When MgZnSi2N4 in I-4, tetragonal is calculated with G0W0+BSE, the refractive index at 589 nm with excitons is 2.167.
We ran HSE06+BSE on SrCa2O3 in P-3m1, trigonal (external pressure of 4 GPa) and found that its refractive index at 589 nm with excitons is 2.028.